First-principles data

We ran r2SCAN+rVV10 on molybdenum sulfide selenide (P-6m2) (T = 600 K) and found that its phonon frequency below which 50% of the heat is carried is 90 cm-1 and its phonon frequency below which 90% of the heat is carried is 153 cm-1.
When Mn4SiO7 (P63) (T = 600 K) is calculated with r2SCAN+U, the phonon frequency below which 50% of the heat is carried is 67 cm-1 and the phonon frequency below which 90% of the heat is carried is 261 cm-1.
We ran DFT (r2SCAN) on AlAgGeO4 (I-4) (T = 600 K) and found that its phonon frequency below which 50% of the heat is carried is 49 cm-1 and its phonon frequency below which 90% of the heat is carried is 290 cm-1.
We ran r2SCAN+rVV10 on TiO(IO3)2 (Cmc21) (at 300 K) and found that its phonon frequency below which 50% of the heat is carried is 50 cm-1 and its phonon frequency below which 90% of the heat is carried is 312 cm-1.
We ran DFT (r2SCAN) on BiInO3 (Pnma) (at 300 K) and found that its phonon frequency below which 50% of the heat is carried is 44 cm-1 and its phonon frequency below which 90% of the heat is carried is 195 cm-1.
We ran DFT (r2SCAN) on NiYSi (Pnma) (T = 300 K) and found that its phonon frequency below which 50% of the heat is carried is 66 cm-1 and its phonon frequency below which 90% of the heat is carried is 125 cm-1.
When MgCu2O4 (I41/amd) (T = 600 K) is calculated with DFT (r2SCAN), the phonon frequency below which 50% of the heat is carried is 99 cm-1 and the phonon frequency below which 90% of the heat is carried is 268 cm-1.
When SnEuF7 (P21) (T = 300 K) is calculated with DFT (r2SCAN), the phonon frequency below which 50% of the heat is carried is 72 cm-1 and the phonon frequency below which 90% of the heat is carried is 398 cm-1.
We ran DFT (r2SCAN) on Sc2Ba3O5Se (P4/mmm) (T = 300 K) and found that its phonon frequency below which 50% of the heat is carried is 75 cm-1 and its phonon frequency below which 90% of the heat is carried is 324 cm-1.
When ScGe (Cmcm) (at 300 K) is calculated with DFT (r2SCAN), the phonon frequency below which 50% of the heat is carried is 96 cm-1 and the phonon frequency below which 90% of the heat is carried is 184 cm-1.
We ran r2SCAN+U on MnBiSbO6 (P-31c) (T = 600 K) and found that its phonon frequency below which 50% of the heat is carried is 68 cm-1 and its phonon frequency below which 90% of the heat is carried is 321 cm-1.
When Mn2GeS4 (Pnma) (at 600 K) is calculated with DFT (r2SCAN), the phonon frequency below which 50% of the heat is carried is 42 cm-1 and the phonon frequency below which 90% of the heat is carried is 96 cm-1.
When Ti2MnZnO6 (R3) (T = 300 K) is calculated with r2SCAN+U, the phonon frequency below which 50% of the heat is carried is 70 cm-1 and the phonon frequency below which 90% of the heat is carried is 237 cm-1.
We ran r2SCAN+U on iron carbonate (C2/c) (T = 300 K) and found that its phonon frequency below which 50% of the heat is carried is 106 cm-1 and its phonon frequency below which 90% of the heat is carried is 226 cm-1.
When MnS2 (P-3m1) (at 600 K) is calculated with r2SCAN+rVV10, the phonon frequency below which 50% of the heat is carried is 104 cm-1 and the phonon frequency below which 90% of the heat is carried is 173 cm-1.
When yttrium scandate (Ibca) (T = 300 K) is calculated with DFT (r2SCAN), the phonon frequency below which 50% of the heat is carried is 68 cm-1 and the phonon frequency below which 90% of the heat is carried is 158 cm-1.